Task: estimate the rev-vdW-DF2 result for the elementary step MoOCl4* → MoCl4* + O* on C2H5-covered Mo(110) with 3.6 preadsorbed C2H5 per nm² (1.12 nm² cell) (remark: the barrier may be too high, as the path starts above the reactants' lowest state; the layer rearranges into a higher form than its reference, and a lower one may exist).
Answer: Mo-O separation at the saddle point for the dissociating bond 3.11 Å, imaginary frequency of the transition state (magnitude, rigid slab) 25 cm^-1, Q_ads^TS (Bader, net) -2.42 e and zero-point energy contribution to the forward activation barrier -0.01 eV

Task: estimate the LDA result for Be-alloyed rock-salt MgO containing 2 Be in place of Mg per 16 formula units (one quasi-random cell, (001) film clamped to the lattice of NbN, space group P1, pseudocubic axes a ≤ b, single domain at 0 K and fixed strain) (remark: not checked against measurements; r2SCAN+rVV10 missed a lab check of how strain shifts anatase's soft mode; r2SCAN+rVV10 misses the rise in permittivity seen in real (Be,Mg)O films).
Answer: induced out-of-plane polarisation at a field of 1 MV/cm, in the softer sense 0.60 μC cm⁻² and energy stored per unit volume at a through-thickness field of 1 MV/cm of the softer polarity 0.30 J/cm³